{"formula": "NbW3S7Se", "sg": "Cm", "case": "2D form, 1 monolayer", "xc": "r2SCAN+D3(BJ)", "remark": "doubtful", "E_vac − EF [eV]": 5.9}
{"formula": "SrSe2", "sg": "C2/c", "xc": "DFT-PBEsol", "calculated band gap [eV]": 0.4}
{"formula": "In5GaP4Sb2", "sg": "C222", "case": "neutral antisite Sb on the In sublattice (Sb_In) (site 1 of 3), 24 atoms per supercell", "xc": "DFT-HSE06", "calculated E_gap (HOMO-LUMO) [eV]": 0.000}
{"formula": "Hf2ZnIn", "sg": "P4/mmm", "case": "(110)-oriented surface, 4.3 Å thick film", "xc": "DFT (LDA)", "E_vac − EF [eV]": 4.0}
{"formula": "Au7Cu2", "sg": "P-62m", "xc": "DFT-HSE06", "remark": "doubtful", "DOS within ~0.4 eV of EF [states/eV per atom]": 0.263}
{"formula": "BaPd2GaSb", "sg": "P4/nmm", "xc": "PET-OMAD-S (machine-learned potential)", "lowest optical-branch frequency at the BZ center (negative for an imaginary mode) [cm^-1]": 19.65}
{"formula": "SrRuO3", "sg": "I4/mcm", "lab value": "SrRuO3 (perovskite, Pnma): ordered moment = 1.4 μB (for Ru, neutron diffraction)", "xc": "DFT-HSE06", "DOS within ~0.4 eV of EF [states/eV per atom]": 0.177, "spin polarisation of the electronic states near the Fermi level [%]": -99.11, "largest local spin magnetic moment μ_spin [μB]": 1.260}
{"formula": "Ti12Al4C7P", "sg": "P-3m1", "case": "middle pair", "xc": "DFT-PBEsol", "remark": "doubtful", "defect pairing energy (negative when pairing is favourable) [eV]": 0.315}